DFT-r2SCAN gives LuGaO3 (P63cm) an electronic permittivity by r2SCAN of 3.96.